Calculated properties

the study of adsorption in BEEF-vdW (on RPBE's structures) gives the NiPtSi (11-21) surface (P-62m) a σ_BEEF-vdW(ΔE_ads(C)) of 0.47 eV.